At the r2SCAN meta-GGA level, a Zn atom (bonded to 4 O and 1 H; to 5 O without the defect; 2.03 Å from the defect) at an O vacancy holding one H (charge +1; as H on metal; the missing O was bonded to 2 In, 1 Ga and 1 Zn; nearest metals Zn at 2.1 Å, Ga at 2.2 Å, In at 2.6 Å, In at 2.7 Å and Ga at 3.3 Å) in InGaZnO4 (amorphous, low density, 4.75 g/cm³) (remark: not checked against measurements; a learned potential made the glass; without the cell's charged background, about 0.2 eV higher per unit of positive charge; with the core hole its sign may differ) shows an initial-state ΔBE(Zn 1s) vs. the Zn mean in the defect-free film of 0.38 eV and a Zn 1s binding energy shift in the initial-state approximation, relative to the same atom without the defect of 0.66 eV.

According to r2SCAN meta-GGA, a Zn atom (neighbours O at 1.93, 1.98 and 2.00 Å; H at 1.69 Å; nearest metal Zn at 2.79 Å; 1.69 Å from the defect) at an O vacancy holding two H (charge +2; as one H on metal and a hydroxyl; the missing O was bonded to 1 In and 3 Zn; nearest metals Zn at 1.9 Å, Zn at 1.9 Å, In at 2.4 Å, Zn at 2.5 Å and Zn at 3.0 Å) in amorphous ternary oxide containing indium and zinc in a mole ratio of 1 to 3 (remark: not checked against measurements; a learned potential made the glass; without the cell's charged background, about 0.2 eV higher per unit of positive charge; with the core hole its sign may differ) has an initial-state ΔBE(Zn 1s) vs. the Zn mean in the defect-free film of 1.18 eV and a Zn 1s binding energy shift in the initial-state approximation, relative to the same atom without the defect of 1.01 eV.

At the r2SCAN meta-GGA level, a Zn atom (bonded to 4 O; 2.46 Å from the defect) at interstitial H (charge +1; as a hydroxyl; nearest metals Zn at 2.5 Å, In at 2.6 Å, Ga at 2.6 Å, In at 3.3 Å and Ga at 3.4 Å) in a-InGaZnO (In:Ga:Zn = 4:2:3) (remark: not checked against measurements; a learned potential made the glass; includes a lasting rearrangement of the glass; without the cell's charged background, about 0.2 eV higher per unit of positive charge; with the core hole its sign may differ) shows an initial-state ΔBE(Zn 1s) vs. the Zn mean in the defect-free film of 0.21 eV and a Zn 1s binding energy shift in the initial-state approximation, relative to the same atom without the defect of -0.14 eV.

At the r2SCAN meta-GGA level, a Zn atom (bonded to 4 O; 3.34 Å from the defect) at an O vacancy (charge +2; the missing O was bonded to 1 In and 3 Zn; nearest metals Zn at 2.0 Å, Zn at 2.0 Å, Zn at 2.3 Å, In at 2.4 Å and In at 3.3 Å) in a-InGaZnO (In:Ga:Zn = 1:1:2) (remark: not checked against measurements; a learned potential made the glass; includes a lasting rearrangement of the glass; without the cell's charged background, about 0.2 eV higher per unit of positive charge; with the core hole its sign may differ) shows an initial-state ΔBE(Zn 1s) vs. the Zn mean in the defect-free film of 0.19 eV and a Zn 1s binding energy shift in the initial-state approximation, relative to the same atom without the defect of 0.25 eV.

According to r2SCAN meta-GGA, a Zn atom (bonded to 4 O; 2.59 Å from the defect) at interstitial H (charge +1; as a hydroxyl; nearest metals Zn at 2.5 Å, Zn at 2.6 Å, In at 2.6 Å, In at 2.6 Å and In at 2.8 Å) in a-InGaZnO (In:Ga:Zn = 5:1:6) (remark: not checked against measurements; a learned potential made the glass; without the cell's charged background, about 0.2 eV higher per unit of positive charge; with the core hole its sign may differ) has an initial-state ΔBE(Zn 1s) vs. the Zn mean in the defect-free film of 0.20 eV and a Zn 1s binding energy shift in the initial-state approximation, relative to the same atom without the defect of 0.09 eV.

According to r2SCAN meta-GGA, a Zn atom (bonded to 4 O; 3.70 Å from the defect) at an O vacancy holding one H (charge +1; as H on metal; the missing O was bonded to 3 In and 1 Zn; nearest metals Zn at 2.1 Å, In at 2.1 Å, In at 2.6 Å, In at 3.1 Å and In at 3.2 Å) in amorphous In-Zn oxide (In:Zn = 1:2) (remark: not checked against measurements; a learned potential made the glass; without the cell's charged background, about 0.2 eV higher per unit of positive charge; with the core hole its sign may differ) has an initial-state ΔBE(Zn 1s) vs. the Zn mean in the defect-free film of -0.03 eV and a Zn 1s binding energy shift in the initial-state approximation, relative to the same atom without the defect of 0.00 eV.

According to r2SCAN meta-GGA, a Zn atom (bonded to 3 O; 3.77 Å from the defect) at interstitial H (charge +1; as a hydroxyl; nearest metals Zn at 2.3 Å, Zn at 2.5 Å, Zn at 2.5 Å, In at 2.6 Å and Ga at 2.7 Å) in amorphous In-Ga-Zn oxide (In:Ga:Zn = 1:1:4) (remark: not checked against measurements; a learned potential made the glass; without the cell's charged background, about 0.2 eV higher per unit of positive charge; with the core hole its sign may differ) has an initial-state ΔBE(Zn 1s) vs. the Zn mean in the defect-free film of 1.11 eV and a Zn 1s binding energy shift in the initial-state approximation, relative to the same atom without the defect of 0.00 eV.

At the r2SCAN meta-GGA level, a Zn atom (bonded to 4 O; 3.91 Å from the defect) at an O vacancy (charge 0; the missing O was bonded to 3 Ga; nearest metals Ga at 1.5 Å, Ga at 1.7 Å, Ga at 2.3 Å, Ga at 3.1 Å and Zn at 3.1 Å) in a-InGaZnO (In:Ga:Zn = 1:4:1) (remark: not checked against measurements; a learned potential made the glass; with the core hole its sign may differ) shows an initial-state ΔBE(Zn 1s) vs. the Zn mean in the defect-free film of 0.30 eV and a Zn 1s binding energy shift in the initial-state approximation, relative to the same atom without the defect of 0.06 eV.